Calculated properties

At the B2GP-PLYP-D3(BJ)//ωB97X-D3(BJ) level, the gas-phase dissociative ionization e⁻ + TiEt → Ti⁺ + C2H5 + 2 e⁻ (remark: not checked against measurements) shows a thermodynamic threshold energy at 0 K of 8.56 eV.

At the PBE0-D3(BJ)//ωB97X-D3(BJ) level, the gas-phase ion-pair formation e⁻ + Ni(vtms)(CO)2 → Ni(vtms)(CO)⁻ + CO⁺ + e⁻ (vtms: vinyltrimethylsilane) (remark: not checked against measurements; the double hybrid and the other functionals disagree) shows a thermodynamic threshold energy at 0 K of 14.88 eV.

According to r2SCAN-D4//ωB97X-D3(BJ), the ionizing electron–Al(OAc)3 collision in the gas phase that yields the Al(OAc)2 cation, a neutral OAc fragment and 2 free electrons (remark: not checked against measurements) has a thermodynamic threshold energy at 0 K of 11.13 eV.

At the r2SCAN-D4//ωB97X-D3(BJ) level, the gas-phase dissociative ionization e⁻ + MnH(CO) → Mn(CO) + H⁺ + 2 e⁻ (remark: not checked against measurements; a ligand is only loosely held, with no true bond) shows a thermodynamic threshold energy at 0 K of 16.76 eV.